Calculated properties

Task: estimate the r2SCAN+U result for Na2Ti4OsVO14 (R3m).
Answer: density 4.95 g/cm^3 and density of states at the Fermi level 0.061 per eV per atom

Q: What does r2SCAN meta-GGA give for Ba2La2NiAs4 (Ibam)?
A: The V/N is 29.6 Å³ per atom.

Q: What does r2SCAN+rVV10 give for tetragonal K₇BaFe₈Se₈S₈ (P4̄m2)?
A: The heat of formation is -0.96 eV atom⁻¹.

Q: What does r2SCAN meta-GGA give for tetragonal CaMn₃O₄ (calcium manganese oxide) (I4̄2m)?
A: The density is 4.05 g/cm^3, the formation energy with respect to competing phases is 61 meV per atom and the cohesive energy is 5.07 eV atom⁻¹.

Task: estimate the DFT (PBEsol) result for a (310)-oriented surface of tetragonal Ti₄MnAl₃ intermetallic (P4/mmm).
Answer: surface energy σ 2.10 J m⁻²

Q: What does HSE06 hybrid DFT give for rhombohedral Ni₃MoO₆ (nickel molybdenum oxide) (R3)?
A: The theoretical lowest direct bandgap is 2.66 eV.

Q: What does r2SCAN meta-GGA give for ZrAu2Al2 (I222)?
A: The net magnetization is 0.00 μ_B/atom.

Task: estimate the HSE06 hybrid DFT result for monoclinic HgGaTe₂I (Cm).
Answer: theoretical band gap 1.66 eV